1. N3 Nb1 Ti1 W1 (Pm): PBEsol density of states within about 0.4 eV of the Fermi energy 0.230 states/eV per atom
2. Ag2 Au1 Cu1 In12 (Pmm2), -1.6% equibiaxial strain in (100): PBEsol density of states within about 0.4 eV of the Fermi energy 0.340 states/eV per atom, mean in-plane stress (negative in compression) -1.211 GPa
3. Au1 Bi3 Cu2 (P3̄m1): LDA (VWN) density of states within about 0.4 eV of the Fermi energy 0.435 states/eV per atom
4. Si8 Ti3 W4 Zr1 (Pm), uniaxially strained by -1.5% along [100]: r2SCAN (remark: doubtful: the run may have ended in a false, metastable or unconverged electronic or spin state) density of states within about 0.4 eV of the Fermi energy 0.541 states/eV per atom, maximum atom-resolved spin moment 0.000 μ_B